DFT results

Crystal & Case & Method & Remark & Result \\
\hline
β-ZrF4(100) & ligand transfer F* + Ga(NMe2)3 → NMe2* + GaF(NMe2)2, which hands NMe2 to a top Zr atom (originally bonded to 6 F), 1.54 nm² cell & RPBE//r2SCAN+rVV10 & r2SCAN+rVV10 missed its lab check on barriers; a lower path may exist; a more strongly bound state lies off this path & overall barrier (largest rise from any state to a later one, desorption included) 0.81 eV \\
free monolayer of h-BN & one impact of a neutral 50 eV Ar atom, incident at 75° from the normal, on a line that passes 1.94 Å from N at the top and 1.56 Å from B at the top, slab at 0 K, depths below the host's highest atom, negative above it & r2SCAN molecular dynamics & one trajectory, not a mean & gain in potential energy (at 158.3 fs) 2.09 eV \\
α-cristobalite SiO2(101) with 4.9 single silanols per nm² & gain peak (mostly the bend of CH bonded to two C and Ir) in the infrared difference spectrum (after less before, reacting groups only, field normal to the surface, 20 cm-1 line width) of the step O-H* + Ir(MeCp)(chd) → O-Ir(chd)* + MeCpH (chd = 1,3-cyclohexadiene), 1.6 nm² cell & r2SCAN+rVV10 & not checked against measurements; the product may have lower forms & infrared intensity gained (per cell, as that of one line of the same height) 3.3 km/mol \\
reaction AlH2F* → AlH2* + F* on Al-terminated D023-ZrAl3(110) & - & rev-vdW-DF2 & this method puts whole depositions too far uphill & reaction energy (each species adsorbed separately) 0.23 eV \\